Calculated properties

perovskite SrTiO3 with 7 Ca for Sr in 8 formula units (one quasi-random cell, stress-free) was studied in DFT-PBEsol (remark: not checked against measurements), where its energy relative to 0.125 perovskite SrTiO3 + 0.875 perovskite CaTiO3 equals 30.0 meV per formula unit.